Within DFT (LDA), NaAlSe2 in C2/c (remark: doubtful: it relaxed to a cell whose proportions differ from the given one's by over 8%) is found to have a volume per atom of 22.6 Å^3/atom.
As2 In5 P1 Sb2 in Imm2 was studied in r²SCANh, where its volume per atom equals 30.1 Å^3/atom.
NaInSnF6 in P312 (+1% biaxial strain in the (0001) plane) was studied in SevenNet-0 (machine-learned potential), where its volume per atom equals 19.0 Å^3/atom.
Al1 As5 Ga1 In2 Sb1 in Cm was studied in DFT-PBEsol, where its volume per atom equals 26.4 Å^3/atom.
Sn7Ge in I-42m was studied in SCAN+rVV10, where its volume per atom equals 26.1 Å^3/atom.
Within DFT-HSE06, Ag1 Co7 in Fm-3m is found to have a volume per atom of 12.8 Å^3/atom.
Within HSE12s, Ca1 P1 Zn1 in C2/m is found to have a volume per atom of 21.5 Å^3/atom.
Within DFT-PBEsol, Cu2 Ga1 In1 S3 Se1 in Cm is found to have a volume per atom of 20.2 Å^3/atom.
Within DFT-HSE06, In3 Sb1 Te2 in Immm (P = 2 GPa) is found to have a volume per atom of 28.1 Å^3/atom.
Within SCAN+rVV10, Al1 As1 P4 Sb4 in I-4m2 is found to have a volume per atom of 26.5 Å^3/atom.
Within DFT (LDA), Cs4SnPbSb4 in I222 is found to have a volume per atom of 44.6 Å^3/atom.
Within CHGNet 0.3.0+D3(BJ) (machine-learned potential), Co1 O2 Se2 Sr2 Zn1 in P3m1 (under uniaxial strain of -1% in the [11-20] direction) (remark: not the ground state) is found to have a volume per atom of 20.0 Å^3/atom.
C1 Ge2 Si1 in Pmm2 (+1.5% isotropic strain within the (001) plane) was studied in PET-MAD-S 1.6 (machine-learned potential) (remark: doubtful: it relaxed to a cell whose proportions differ from the given one's by over 8%), where its volume per atom equals 16.2 Å^3/atom.
Cu1 Hf1 Nb1 in P4/nmm was studied in DFT-PBEsol, where its volume per atom equals 16.7 Å^3/atom.
Within DFT-HSE06, Br1 Cl5 Cs3 Lu1 in P1 is found to have a volume per atom of 39.7 Å^3/atom.
RuPt2Li in P4/mmm was studied in DFT-r2SCAN, where its volume per atom equals 14.2 Å^3/atom.